DFT (r2SCAN) run on AlNiS7Sc3 in P6_3, hexagonal finished: incompressibility = 82 GPa
r2SCAN+rVV10 run on 1T-ZrTe2 in P-3m1 finished: incompressibility = 27 GPa
DFT (r2SCAN) run on B3CrW3 in Cmcm, orthorhombic finished: incompressibility = 349 GPa
r2SCAN+rVV10 run on Cu2GeHgSSe3 in Cm, monoclinic finished: incompressibility = 70 GPa